First-principles data

We ran GGA-PBE on ZnFeNiO<sub>4</sub> (space group Imma) and found that its volume is 10.1 Å³/atom. We ran PET-OMat-S (machine-learned potential) on SnSiC2 (space group P3m1) (P3m1 order with 25% unlike pairs) and found that its volume is 13.4 Å³/atom.